Computed values

HSE gives Li2ReBr6 (P-31m) (remark: not the ground state; doubtful: it includes the strain energy of another functional's geometry) a ΔHf of -1.1 eV per atom.
SevenNet-0+D3(BJ) (machine-learned potential) gives ordered Cd0.125Zn0.875S0.75Te0.25 (P3m1, #156) a ΔHf of -0.7 eV per atom.
r²SCAN predicts that V5CrPd2 (P-4m2, #115) (remark: doubtful) has a ΔHf of -0.1 eV per atom.
MACE-MPA-0 (machine-learned potential) predicts that AuCoS2 (P2/c, #13) has a ΔHf of -0.3 eV per atom.
r²SCAN gives Ti5Mn4Cu (P4/mmm, #123) (remark: doubtful) a ΔHf of -0.1 eV per atom.
N12 gives Cu2SiS3 (Cmc21, #36) (remark: doubtful: it includes the strain energy of another functional's geometry) a ΔHf of -0.4 eV per atom.
SevenNet-l3i5 (machine-learned potential) gives MnAlSi (P4/nmm, #129) a ΔHf of -0.3 eV per atom.
GGA-PBEsol gives PtCoRh4Al6 (Amm2) a ΔHf of -1.0 eV per atom.
DFT-LDA predicts that Zr2TiN2 (C2/m, #12) (remark: doubtful: it includes the strain energy of another functional's geometry) has a ΔHf of -1.8 eV per atom.
vdW-DF-cx predicts that Pd4Te (Fdd2, #43) (remark: doubtful: it includes the strain energy of another functional's geometry) has a ΔHf of -0.1 eV per atom.
PET-OMAD-S (machine-learned potential) predicts that ordered Cu2ZnSi0.5Ge0.5S4 (C2, #5) has a ΔHf of -0.5 eV per atom.
r²SCAN gives AlSnO3 (P-31m, #162) a ΔHf of -2.4 eV per atom.
r²SCAN+D3(BJ) predicts that HfSn2S2Se4 (Cm, #8) (remark: doubtful: it includes the strain energy of another functional's geometry) has a ΔHf of -0.8 eV per atom.
r²SCAN gives Ag2CdGeSe3Te (Amm2, #38) a ΔHf of -0.3 eV per atom.
DFT-LDA gives CdI2-type HfS2 (remark: doubtful: it includes the strain energy of another functional's geometry) a ΔHf of -1.7 eV per atom.
optB88-vdW predicts that ordered PbS0.5Se0.5 (Cmmm, #65) has a ΔHf of -0.7 eV per atom.
r²SCAN predicts that Rb2VSe5 (C2, #5) (remark: not the ground state) has a ΔHf of -0.9 eV per atom.
SCAN predicts that Al2Se2S (P1) (remark: doubtful: it includes the strain energy of another functional's geometry) has a ΔHf of -1.1 eV per atom.
HSE predicts that Co2Pd5AuNi6 (C2, #5) (remark: doubtful: it includes the strain energy of another functional's geometry) has a ΔHf of -0.2 eV per atom.
r²SCAN gives stannite-type Cu2HgSnS4 a ΔHf of -0.4 eV per atom.
rVV10 gives BaMg2Ge2 (I4/mmm, #139) a ΔHf of -0.5 eV per atom.
PET-OMat-S (machine-learned potential) gives RuW3Ni2Cu2Al8 (Fmmm, #69) a ΔHf of -0.2 eV per atom.
r²SCAN+SOC gives ordered HgSe0.2Te0.8 (Cm, #8) (remark: doubtful: it includes the strain energy of another functional's geometry) a ΔHf of -0.2 eV per atom.
GGA-PBEsol predicts that Ca4S3 (R-3m, #166) has a ΔHf of -1.9 eV per atom.